Simulation summary

Q: What does HSE06-D3//r2SCAN+rVV10 give for N,N'-dimethylacetamidine adsorbed on α-cristobalite SiO2(101) with 4.9 single silanols per nm² (coverage 0.61 per nm², reacted: C4H11N2 (with H from the surface, unbound)) (remark: the same calculation in r2SCAN+rVV10 missed its lab check; other products may be lower)?
A: The reactive adsorption energy from the gas (negative if exothermic) is -1.30 eV.

Q: What does RPBE-D3//r2SCAN+rVV10 give for atomic H adsorbed on Si(111), with one H on each top Si atom (coverage 0.87 per nm², reacted: H2 (with H from the surface, unbound)) (remark: not checked against measurements; other products may be lower)?
A: The reactive adsorption energy from the gas (negative if exothermic) is -1.27 eV.